DFT results

| Formula | Symmetry | System | Method | Remark | Result |
|---|---|---|---|---|---|
| TaC | Fm-3m | dissolved Na, rich limits set by the pure elements or spontaneous vacancies, ignoring other compounds | RPBE on r2SCAN geometries | not checked against measurements | equilibrium activation energy for diffusion by the interstitial mechanism, relative to its most stable site (Ta-rich limit) 9.81 eV; equilibrium activation energy for diffusion by the interstitial mechanism, relative to its most stable site (C-rich limit) 10.23 eV |
| WN | Pm-3m | Be dissolved, chemical potentials bounded by the elemental phases or spontaneous vacancy formation, competing compounds not considered | r2SCAN | not checked against measurements | equilibrium activation energy for diffusion by the interstitial mechanism, relative to its most stable site (W-rich limit) 6.11 eV; equilibrium activation energy for diffusion by the interstitial mechanism, relative to its most stable site (N-rich limit) 6.11 eV |
| NiSi2 | Fm-3m | Ge dissolved, chemical potentials bounded by the elemental phases or spontaneous vacancy formation, competing compounds not considered | RPBE on r2SCAN geometries | not checked against measurements | equilibrium activation energy for diffusion by the interstitial mechanism, relative to its most stable site (Ni-rich limit) 4.92 eV; equilibrium activation energy for diffusion by the interstitial mechanism, relative to its most stable site (Si-rich limit) 4.45 eV |
| TaN | P-6m2 | dissolved Cr, rich limits set by the pure elements or spontaneous vacancies, ignoring other compounds | PBEsol on r2SCAN geometries | not checked against measurements | equilibrium activation energy for diffusion by the interstitial mechanism, relative to its most stable site (Ta-rich limit) 9.83 eV; equilibrium activation energy for diffusion by the interstitial mechanism, relative to its most stable site (N-rich limit) 12.49 eV |
| TiN | Fm-3m | Sb dissolved, chemical potentials bounded by the elemental phases or spontaneous vacancy formation, competing compounds not considered | RPBE on r2SCAN geometries | not checked against measurements | equilibrium activation energy for diffusion by the interstitial mechanism, relative to its most stable site (Ti-rich limit) 9.19 eV; equilibrium activation energy for diffusion by the interstitial mechanism, relative to its most stable site (N-rich limit) 10.96 eV |
| Ta | Im-3m | Rh dissolved | PBEsol on r2SCAN geometries | the same calculation in r2SCAN missed its lab check | equilibrium activation energy for diffusion by the interstitial mechanism, relative to its most stable site 4.43 eV |
| TaSi2 | P6222 | Sb dissolved, chemical potentials bounded by the elemental phases or spontaneous vacancy formation, competing compounds not considered | RPBE on r2SCAN geometries | not checked against measurements | equilibrium activation energy for diffusion by the interstitial mechanism, relative to its most stable site (Ta-rich limit) 6.77 eV; equilibrium activation energy for diffusion by the interstitial mechanism, relative to its most stable site (Si-rich limit) 6.11 eV |
| MoN | Pnma | Ge dissolved, chemical potentials bounded by the elemental phases or spontaneous vacancy formation, competing compounds not considered | r2SCAN | not checked against measurements; the perfect host can distort, which makes this less sure; this route is in doubt | equilibrium activation energy for diffusion by the interstitial mechanism, relative to its most stable site (Mo-rich limit) 6.65 eV; equilibrium activation energy for diffusion by the interstitial mechanism, relative to its most stable site (N-rich limit) 7.67 eV |
| W2C | P-31m | Ga dissolved, chemical potentials bounded by the elemental phases or spontaneous vacancy formation, competing compounds not considered | PBEsol on r2SCAN geometries | not checked against measurements | equilibrium activation energy for diffusion by the interstitial mechanism, relative to its most stable site (W-rich limit) 4.24 eV; equilibrium activation energy for diffusion by the interstitial mechanism, relative to its most stable site (C-rich limit) 4.35 eV |
| NiSi | Pnma | Be dissolved, chemical potentials bounded by the elemental phases or spontaneous vacancy formation, competing compounds not considered | PBEsol on r2SCAN geometries | not checked against measurements | equilibrium activation energy for diffusion by the interstitial mechanism, relative to its most stable site (Ni-rich limit) 3.20 eV; equilibrium activation energy for diffusion by the interstitial mechanism, relative to its most stable site (Si-rich limit) 2.02 eV |
| Ni3Si | Pm-3m | W dissolved, chemical potentials bounded by the elemental phases or spontaneous vacancy formation, competing compounds not considered | optB86b-vdW on r2SCAN geometries | not checked against measurements | equilibrium activation energy for diffusion by the interstitial mechanism, relative to its most stable site (Ni-rich limit) 6.46 eV; equilibrium activation energy for diffusion by the interstitial mechanism, relative to its most stable site (Si-rich limit) 5.03 eV |
| RuSi | Pm-3m | W dissolved, chemical potentials bounded by the elemental phases or spontaneous vacancy formation, competing compounds not considered | r2SCAN | not checked against measurements | equilibrium activation energy for diffusion by the interstitial mechanism, relative to its most stable site (Ru-rich limit) 9.46 eV; equilibrium activation energy for diffusion by the interstitial mechanism, relative to its most stable site (Si-rich limit) 9.73 eV |
| NbSi2 | P6222 | dissolved Ru, rich limits set by the pure elements or spontaneous vacancies, ignoring other compounds | optB86b-vdW on r2SCAN geometries | not checked against measurements | equilibrium activation energy for diffusion by the interstitial mechanism, relative to its most stable site (Nb-rich limit) 3.37 eV; equilibrium activation energy for diffusion by the interstitial mechanism, relative to its most stable site (Si-rich limit) 4.97 eV |
| HfN | Fm-3m | Sb dissolved, chemical potentials bounded by the elemental phases or spontaneous vacancy formation, competing compounds not considered | r2SCAN | not checked against measurements | equilibrium activation energy for diffusion by the interstitial mechanism, relative to its most stable site (Hf-rich limit) 9.21 eV; equilibrium activation energy for diffusion by the interstitial mechanism, relative to its most stable site (N-rich limit) 9.90 eV |
| ZrB2 | P6/mmm | Zn dissolved, chemical potentials bounded by the elemental phases or spontaneous vacancy formation, competing compounds not considered | optB86b-vdW on r2SCAN geometries | not checked against measurements; may not be converged with the cell's size; this route is in doubt | equilibrium activation energy for diffusion by the interstitial mechanism, relative to its most stable site (Zr-rich limit) 9.49 eV; equilibrium activation energy for diffusion by the interstitial mechanism, relative to its most stable site (B-rich limit) 9.32 eV |
| Ta2C | P-3m1 | Pd dissolved, chemical potentials bounded by the elemental phases or spontaneous vacancy formation, competing compounds not considered | PBEsol on r2SCAN geometries | not checked against measurements | equilibrium activation energy for diffusion by the interstitial mechanism, relative to its most stable site (Ta-rich limit) 6.60 eV; equilibrium activation energy for diffusion by the interstitial mechanism, relative to its most stable site (C-rich limit) 7.60 eV |